formula, symmetry, theory, remark, ΔE_f [eV atom⁻¹]
Y4RuIr2, R-3m, PBEsol, -, -0.60
CrW5Pt2, P-4m2, HSE06, doubtful: it includes the strain energy of another functional's geometry, 0.09